Simulation summary

- Cu(111) (clean surface), surface Cu atom (bonded to 9 Cu, and to I of the adsorbate; 0.2 Å below the adsorbate-free surface's top heavy atom) beside intact adsorbed IF5, adsorption density 1.14 nm⁻²: r2SCAN ΔSCF on r2SCAN+rVV10 geometries (remark: its lab check passed, but had no case like this; partly dissociated, with a bond stretched by over 18%) core-level Cu 2p3/2 binding energy (from the Fermi level, calibrated to one measured line) 933.09 eV, core-level Cu 2p3/2 binding-energy shift (relative to the substrate's own line) 0.29 eV, initial-state part of the Cu 2p3/2 shift (relative to the substrate's own line) 0.20 eV, final-state (screening) part of the Cu 2p3/2 shift (relative to the substrate's own line) 0.09 eV